formula & space group & functional & remark & result \\
\hline
Y2MnS4 & Cmc21 & HSE06 & - & calculated minimum direct band gap 2.24 eV \\
Cs$_{3}$Sr$_{2}$Br$_{2}$Cl$_{5}$ & I4/mmm & r²SCAN+rVV10 & - & calculated minimum direct band gap 5.25 eV \\
SrYF$_{5}$ & C2/c & GW (G0W0 from r²SCAN) & - & calculated minimum direct band gap 11.57 eV; quasiparticle weight at the valence band maximum 0.81; CBM quasiparticle weight Z 0.88; calculated E$_{g}$ (with SOC) 11.56 eV; calculated direct gap E$_{g}$,dir with spin-orbit coupling included 11.56 eV \\
Ta3SeI7 & P63mc & HSE06 & - & calculated minimum direct band gap 1.25 eV; calculated E$_{g}$ (with SOC) 1.20 eV; calculated direct gap E$_{g}$,dir with spin-orbit coupling included 1.20 eV \\
Cs$_{2}$HgPdF$_{6}$ & I4/mmm & HSE06 & - & calculated minimum direct band gap 3.16 eV; calculated E$_{g}$ (with SOC) 2.93 eV; calculated direct gap E$_{g}$,dir with spin-orbit coupling included 3.14 eV \\
TlSb$_{3}$F$_{18}$ & P-3 & HSE06 & - & calculated minimum direct band gap 4.92 eV; calculated E$_{g}$ (with SOC) 4.93 eV; calculated direct gap E$_{g}$,dir with spin-orbit coupling included 4.93 eV \\
Sn$_{2}$SeI$_{2}$ & R-3m & r²SCAN+rVV10 & - & calculated minimum direct band gap 0.83 eV; calculated E$_{g}$ (with SOC) 0.71 eV \\
Bi4HgS7 & Cm & HSE06 & - & calculated minimum direct band gap 1.50 eV; calculated E$_{g}$ (with SOC) 0.81 eV; calculated direct gap E$_{g}$,dir with spin-orbit coupling included 0.83 eV \\
Cs$_{2}$CuPS$_{4}$ & Fddd & HSE06 & - & calculated minimum direct band gap 3.07 eV; calculated E$_{g}$ (with SOC) 2.74 eV \\
SrSnB$_{12}$ & Fm-3m & HSE06 & - & calculated minimum direct band gap 0.91 eV; calculated E$_{g}$ (with SOC) 0.91 eV; calculated direct gap E$_{g}$,dir with spin-orbit coupling included 0.91 eV \\
Ag$_{2}$SnTe$_{2}$ & Pm & HSE06 & - & calculated minimum direct band gap 0.76 eV; calculated E$_{g}$ (with SOC) 0.45 eV; calculated direct gap E$_{g}$,dir with spin-orbit coupling included 0.51 eV \\
KTmSe$_{2}$ & R-3m & r²SCAN+rVV10 & 4f levels left out & calculated minimum direct band gap 3.21 eV \\